DFT results

Within HSE06+D3(BJ), a freestanding sheet of GeSSe (biaxial in-plane strain ε = -1%) (remark: doubtful) is found to have an E_vac − E_VBM of 6.14 eV. A freestanding sheet of GeSe2 was studied in PBE+SOC, where its E_vac − E_VBM equals 4.93 eV. A freestanding sheet of hafnium tin oxide (HfSnO4) was studied in DFT (PBEsol), where its E_vac − E_VBM equals 8.12 eV. Within DFT (PBEsol), a sheet of HfZrSeS3O2 (+1% biaxial strain in its plane) (remark: doubtful) is found to have an E_vac − E_VBM of 5.28 eV. A freestanding sheet of PtSSe (biaxial in-plane strain ε = +0.8%) was studied in rev-vdW-DF2 (remark: doubtful), where its E_vac − E_VBM equals 5.73 eV. Within DFT (LDA), a freestanding sheet of magnesium tin oxide (MgSn2O3) is found to have an E_vac − E_VBM of 4.99 eV. A sheet of W2S3Se (+4% uniaxial strain along a shortest lattice vector) was studied in vdW-DF-cx (remark: doubtful), where its E_vac − E_VBM equals 5.50 eV. A freestanding sheet of BiSbS3 was studied in DFT (PBEsol) (remark: doubtful), where its E_vac − E_VBM equals 6.03 eV.